{"compound": "YCoF₅", "space_group": "C2/c, No. 15", "method": "PBEsol+DMFT", "largest lasting moment of a d shell in the paramagnet [μB]": 2.927, "largest instantaneous moment of a d shell [μB]": 2.940}
{"compound": "Cu6SnO8", "space_group": "Fm-3m", "system": "at 3 GPa", "method": "PBEsol+DMFT", "largest lasting moment of a d shell in the paramagnet [μB]": 0.807, "largest instantaneous moment of a d shell [μB]": 0.925}